Computed values

Crystal, Case, Theory, e²qQ/h of ²⁷Al [MHz], Local spin population from Voronoi analysis [electrons]
wurtzite aluminum nitride, "Ti-for-Al substitution complexed with a Ca-for-Al substitution, charge -1, spin 1/2, about Cs symmetry, nucleus: Al with 4 N at 1.86 to 1.90 Å, 3.12 Å from the atom with the most spin, mean of 2 alike", PBEsol on HSE06 geometries, -2.48, 0.013
alpha-aluminum oxide, "Y-for-Al substitution complexed with an Y-for-Al substitution, charge -1, spin 1/2, about C1 symmetry, nucleus: Al with 6 O at 1.79 to 2.05 Å, 4.91 Å from the atom with the most spin", PBEsol on HSE06 geometries, -11.5, 0.010